| Formula | Symmetry | System | Theory | Single-atom (Einstein) wavenumber (stiffest axis, with all other atoms held) [cm-1] | Single-atom (Einstein) wavenumber (middle axis, with all other atoms held) [cm-1] | Single-atom (Einstein) wavenumber (softest axis, with all other atoms held) [cm-1] |
|---|---|---|---|---|---|---|
| BN | F-43m | O on N's site next to Si on B's site, charge 0, Cs symmetry, atom: the defect's Si, with 1 O, 3 N and 1 B as neighbours | r2SCAN | 669 | 646 | 499 |